DFT results

cubic Hf2FeCu in Fm-3m; GGA-PBEsol; DOS within ~0.4 eV of EF: 0.742 states/eV per atom; spin polarisation in the vicinity of the Fermi level: 8.72 %; maximum spin magnetic moment on a single atom: 0.539 μB